mTASK predicts that ScAl6GaN8 in P3m1 has a calculated band gap of 4.02 eV.

optB88-vdW predicts that Zn2AlPN4 in I-4, tetragonal has a volume of 10.7 Å³ per atom.

HSE06+D3(BJ) gives C3H5N3O8 in Cmc21 (-0.5% biaxial strain in the (001) plane) (remark: doubtful) a hole mass (harmonic mean over directions) of 4.402 m_e.

GGA-PBEsol predicts that AgInSe2 in R-3m (+2% uniaxial strain along [11-20], other dimensions held) has a density of states within about 0.2 eV of the Fermi level of 0.373 states/eV per atom, a mean Fermi velocity of 4.626 10⁵ m/s, an energy relative to the unstrained cell of 2.566 meV/atom and a uniaxial stress, positive in tension of 2.119 GPa.

BEEF-vdW gives V8Zn in I4/mmm, tetragonal (+1% strain applied along the [100] axis) (remark: doubtful: the average over energy may be far from the value at the Fermi level itself, and can even change the other way) a density of states within about 0.2 eV of the Fermi level of 1.254 states/eV per atom.

PET-MAD-S 1.6 (machine-learned potential) gives Hg3HfSe2Br6 in P2_1/c, monoclinic a shear modulus (Hill average) of 9.18 GPa, a Young's modulus (Hill average) of 23.78 GPa, a highest zone-centre vibration of the computed cell of 223.9 cm⁻¹, a Poisson's ratio (Hill average) of 0.295, a longitudinal speed of sound in a polycrystal of 2.229 km/s and a transverse speed of sound in a polycrystal of 1.202 km/s.

HSEsol gives Sc2SbSe in Pmmn, orthorhombic a volume of 22.5 Å³ per atom.

TASK predicts that CHBr3 in P63 (at 8 GPa) has an electron effective mass of 0.81 electron masses.

DFT-LDA predicts that CoPdS2 in P-6m2 has a volume of 14.4 Å³ per atom.

r2SCAN+D3(BJ) gives TaMo2Se4Te2 in P3m1, trigonal a density of states within about 0.2 eV of the Fermi level of 0.519 states/eV per atom.

GGA-PBEsol gives MnCo2PtNi4 in P4/mmm (remark: doubtful) a magnetocrystalline anisotropy (positive for an easy axis) of -0.378 meV/atom and a magnetocrystalline anisotropy per volume (positive for an easy axis) of -5.402 MJ/m³.

GGA-PBEsol gives Au4Ag3CdIn in P1, triclinic a lattice constant a of 4.137 Å, a lattice constant b of 5.033 Å, a lattice constant c of 8.735 Å, a density of 14.11 g/cm³ and a mean distance to the nearest neighbour of 2.886 Å.

PET-OMat-S (machine-learned potential) gives CaRhPdGe2 in I-4m2, tetragonal (remark: without LO-TO splitting) a highest zone-center phonon of 225 cm⁻¹.

PET-MAD-S 1.6 (machine-learned potential) predicts that TiTa2Mo5 in I4/mmm, tetragonal (-1.6% strain applied along the [110] axis) has a volume of 16.2 Å³ per atom.

r2SCAN meta-GGA gives Mg2GaAl3O8 in R3m (-2.4% biaxial strain in the (10-10) plane) (remark: doubtful) a hole mass (harmonic mean over directions) of 3.022 m_e.

DFT-LDA predicts that BaAuO2 in Cmmm, orthorhombic has a calculated band gap of 0.00 eV.